Q: What does RPBE//r2SCAN+rVV10 give for initially bare GaN(10-10), after replacing 2 N by 3 O at 4.1 places per nm² (0.99 nm² supercell)?
A: The change in the vacuum level from the unmodified surface, with potentials aligned deep in the slab is 1.21 eV.

Q: What does rev-vdW-DF2//r2SCAN+rVV10 give for initially bare Si(111), with adatoms and rest atoms (2×2), after adsorbing 5.9 HCl per nm² (1.53 nm² cell) (remark: a rebuilt layer, which a real surface needn't reach; r2SCAN+rVV10 missed its lab check on level shifts)?
A: The change in the vacuum level from the unmodified surface, with potentials aligned deep in the slab is 0.40 eV.